With r2SCAN, we obtain for AlIn3P2O10 in P1 (remark: doubtful: the cell and its end members may not have kept one structure) an enthalpy of mixing ΔH_mix from the P-1 end members In2PO5 and Al2PO5 of 25.17 meV per atom.
With PBE, we obtain for triclinic InAlPO5 in P1 (remark: doubtful: it includes the strain energy of another functional's geometry) an enthalpy of mixing ΔH_mix from the P-1 end members In2PO5 and Al2PO5 of -31.43 meV per atom.
Calculations on triclinic ordered Al1.5In0.5PO5 in P1 with PBEsol yield an enthalpy of mixing ΔH_mix from the P-1 end members In2PO5 and Al2PO5 of -117.3 meV per atom.